First-principles data

HSE06 run on alpha-quartz GeO2 [P3121], vacancy of O next to a vacancy of O, charge +1, spin 1/2, about C1 symmetry, nucleus: Ge with 2 O at 1.78 Å and 1 Ge at 2.56 Å, with the most spin (remark: this charge is never the stable one; the isotropic part lacks core polarization) finished: principal ⁷³Ge hyperfine value (smallest in size) = -368 MHz, principal ⁷³Ge hyperfine value (middle in size) = -372 MHz, principal ⁷³Ge hyperfine value (largest in size) = -435 MHz
HSE06 run on Ge, divacancy (V2), at the measured lattice, charge -1, spin 1/2, about Cs symmetry, nucleus: Ge with 4 Ge at 2.45 to 2.50 Å, 2.5 Å from the atom with the most spin, mean of 2 alike, the higher in isotropic coupling's size of 2 such (remark: this charge is never the stable one; may be spin-contaminated; the isotropic part lacks core polarization) finished: principal ⁷³Ge hyperfine value (smallest in size) = -13.6 MHz, principal ⁷³Ge hyperfine value (middle in size) = -14.3 MHz, principal ⁷³Ge hyperfine value (largest in size) = -22.5 MHz
HSE06 run on zinc-blende Si0.5Ge0.5, Ge self-interstitial, an ordered alloy, charge +1, spin 1/2, about Cs symmetry, nucleus: Ge with 3 Si at 2.39 to 2.42 Å and 1 Ge at 2.48 Å, 3.19 Å from the atom with the most spin (remark: this charge is never the stable one; the isotropic part lacks core polarization) finished: principal ⁷³Ge hyperfine value (smallest in size) = -17.7 MHz, principal ⁷³Ge hyperfine value (middle in size) = -18.1 MHz, principal ⁷³Ge hyperfine value (largest in size) = -21.5 MHz